Simulation summary

| Formula | Symmetry | Functional | Depth of the n-type pinning level below the bottom of the conduction band [eV] | p-type doping limit above the VBM [eV] | Lower of the n-type and p-type doping limits [eV] |
|---|---|---|---|---|---|
| Ga3 Li2 Mg6 Na1 Te12 | No. 1 | the study of doping limits (r2SCAN+rVV10, against HSE06's band edges) | 0.69 | 0.62 | 0.62 |